First-principles data

At the r²SCAN level, a Nb1 Ru4 Y3(110) slab (No. 123) (4.6 Å thick film) shows a work function of 2.88 eV.
According to r2SCAN+SOC, a Zn3 Zr1(0001) slab (No. 194) (4.3 Å thick film) has a work function of 4.41 eV.
According to r2SCAN+rVV10, the (010) surface of Ti2Ni2GeSi (Pmc21) (14.0 Å film) has a work function of 4.01 eV.
At the HSE06 level, an As1 Bi1 Ca2(110) slab (No. 123) (10.0 Å thick film) shows a work function of 3.85 eV.
At the BEEF-vdW level, the (101) surface of Sr5Mg4Zn (P4/mmm) (11.9 Å film) shows a work function of 3.00 eV.
At the HSE06 level, a slab model of the (110) surface of Nb1 O4 Ti1 (thickness ≈ 7 Å, indexed as {100} in the underlying tetragonal cell, Se substituted for the outermost O) shows a work function of 5.22 eV.
At the r²SCAN level, an Au1 Ga2 La3(110) slab (No. 123) (5.3 Å thick film) shows a work function of 2.72 eV.
According to HSEsol, a Cu1 Ru1 Zn2(11-20) slab (No. 166) (13.4 Å thick film) has a work function of 4.13 eV.
According to HSE06, the (100) surface of CrPd8 (I4/mmm) (8.2 Å film) (remark: not the ground state; doubtful) has a work function of 4.52 eV.
According to BEEF-vdW, an Al2 Pd5 Y1(100) slab (No. 139) (10.2 Å thick film) has a work function of 4.48 eV.
According to optB88-vdW, a Mo1 Ta1 W4(010) slab (No. 11) (8.9 Å thick film) has a work function of 4.94 eV.
According to LDA, the (010) surface of UAg2Tl2Se4 (C2/m) (6.3 Å film) (remark: doubtful) has a work function of 4.70 eV.
At the PBEsol level, a Ge1 Mn2 Ta1(110) slab (No. 225) (6.2 Å thick film) shows a work function of 4.56 eV.
At the PBEsol level, an Ir3 Sn4(10-11) slab (No. 166) (7.1 Å thick film) shows a work function of 4.39 eV.
At the r²SCAN level, a Ni4 P2 Ta1(001) slab (No. 136) (8.7 Å thick film) shows a work function of 4.75 eV.
According to LDA, the (11-20) surface of BaMgAuZn (R3m) (9.4 Å film) has a work function of 3.27 eV.
At the HSE03 level, an Au8 Ge1(110) slab (No. 139) (18.5 Å thick film) shows a work function of 4.83 eV.
At the HSE06 level, the (100) surface of Y2Rh2Zn (C2/c) (19.1 Å film) shows a work function of 3.33 eV.
At the rev-vdW-DF2 level, a slab model of the (0001) surface of Ti1 Zn3 (t ≈ 8 Å, outermost Zn atoms replaced with Pt) shows a work function of 4.99 eV.
According to LDA, an Al2 Mn1 Pd1(110) slab (No. 123) (8.0 Å thick film) has a work function of 4.95 eV.
According to PBEsol, a Fe1 La1 P2 Ru1(100) slab (No. 119) (3.9 Å thick film) has a work function of 4.47 eV.
At the HISS level, an Ag2 Al1(010) slab (No. 11) (7.5 Å thick film) shows a work function of 4.18 eV.
According to LDA, a freestanding sheet of Pt1 S2 Se2 V1 (No. 12) (thickness of 2 layers) (remark: doubtful) has a work function of 5.68 eV.
According to HSE12s, a C2 Nb3 P2 Ti1(11-20) slab (No. 156) (6.5 Å thick film) has a work function of 4.16 eV.